First-principles data

We ran r2SCAN on F on O's site next to Ti on Hf's site in monoclinic HfO2 in P21/c (on the O site with 3 Hf neighbours at a mean 2.08 Å, net spin 0 μB at charge +1 and 1 μB at charge 0, in a metastable form at charge 0) (remark: such values missed their lab check) and found that its PL band width W(0 K) for electron capture by the +1 state is 0.54 eV.

We ran r2SCAN on HSE06 geometries on a C–Cl defect pair (CO–ClO) in β-gallia in C2/m, monoclinic (charge 0, spin 1/2, on the O site with 3 Ga at a mean 1.91 Å and the O site with 4 Ga at a mean 2.01 Å, about Cs symmetry, nucleus: O with 3 Ga at 1.83 to 1.96 Å, 2.85 Å from the atom with the most spin, mean of 2 alike) (remark: this charge is never the stable one) and found that its ¹⁷O quadrupole coupling constant is 6.36 MHz and its site spin magnetisation (Voronoi-cell integration) is 0.028 electrons.